DFT results

crystal; symmetry; system; method; result
Th3As4; I-43d; carriers: electrons; PBEsol, with HSE06's band energies; "electron mobility from full matrix elements, along the best axis 540 cm²/(V s); weighted electron mobility, the mobility times the density-of-states mass to the power 3/2 180 cm²/(V s); momentum relaxation time of electrons 99 fs; size of the Seebeck coefficient with 10¹⁸ electrons per cm³, by that model 370 μV/K; acoustic phonons' share of the electrons' resistance, to the nearest 5% 5 %; electrons' density-of-states mass on HSE06's bands 0.49 mₑ"
ScAsSe2S; P63/m; -; r2SCAN+rVV10, without spin-orbit coupling, over all directions; mean electron effective mass 0.58 m_e
LiFe2Rh3O8; P4_332; -; r2SCAN+U; bulk modulus 186 GPa
Zr8Re; C2/m; (001) face; r²SCAN; work function 3.51 eV